Calculated properties

Q: What does ωB97M-V/SMD//B3LYP-D4 give for aqueous-phase scission of the silicon–nitrogen bond in Si(NH2)3-N(CH3)SiH3 (a molecular model for SiCN) by HF (3 extra explicit H2O, [etchant] = 1 M, associative pathway) (remark: this method missed its lab check)?
A: The relative Gibbs energy of TS4 (Si-N bond breaking, 25 °C, separated reactants set to zero) is -10.4 kJ/mol and the Gibbs free energy of the product complex relative to the separated reactants at 25 °C is -83.8 kJ/mol.

Q: What does ωB97M-V//r2SCAN+rVV10 with a CCSD(T) cluster correction give for the reaction O-H* + SiMe3(OMe) → O-SiMe2(OMe)* + CH4 (first ligand exchange) on α-cristobalite SiO2(101) with single silanols (one OH per surface Si) at 4.9 per nm² (1.63 nm² surface cell) (remark: r2SCAN+rVV10 missed its lab check on barriers)?
A: The activation energy from the adsorbed state is 2.16 eV, the transition-state energy relative to the separated reactants is 1.35 eV and the E_a,rev (from adsorbed products) is 3.46 eV.

Task: estimate the PBEsol on HSE06 geometries result for a pair made of a N atom occupying an O lattice site and a F atom occupying an O lattice site (NO–FO) in bixbyite indium sesquioxide (Ia-3) (charge +1, spin 1/2, about C1 symmetry, nucleus: F with 4 In at 2.28 to 2.37 Å, part of the defect, 2.72 Å from the atom with the most spin) (remark: in a test radical the isotropic part was over 25% off the all-electron value).
Answer: isotropic part of the fluorine-19 hyperfine coupling 17.9 MHz and anisotropic ¹⁹F hyperfine constant b (A∥ = a + 2b) 25.7 MHz

Task: estimate the DFT-r2SCAN result for tetragonal (P42/nmc) ZrO2 with Ba on 9.38% of the cation sites and compensating vacancies on 4.69% of the O sites (stress-free, one quasi-random Zr29Ba3O61 cell) (remark: not checked against measurements; the tetragonal cell is distorted, and is tetragonal only on average).
Answer: average ion-clamped dielectric constant ε_∞ 4.93